DFT results

| Compound | Symmetry | System | Method | Remark | Result |
|---|---|---|---|---|---|
| NiAgCu2 | P2/m | - | r2SCAN | - | density of states within about 0.2 eV of the Fermi level 0.479 states/eV per atom; mean Fermi velocity 5.364 10⁵ m/s |
| PtCu5Al4 | P3m1 | - | WC | doubtful | density of states within about 0.2 eV of the Fermi level 0.296 states/eV per atom |
| ZrPt2Si2 | I4/mmm | same cell size and shape as ZrNi2Si2 | HSE06 | - | density of states within about 0.2 eV of the Fermi level 0.342 states/eV per atom |
| CrH3 | Pm-3m | - | PBEsol | - | density of states within about 0.2 eV of the Fermi level 0.392 states/eV per atom; mean Fermi velocity 4.048 10⁵ m/s; spin polarisation near the Fermi level 34.70 %; shear modulus (Hill average) 137.7 GPa; Young's modulus (Hill average) 321.6 GPa; elastic constant C11 384.1 GPa |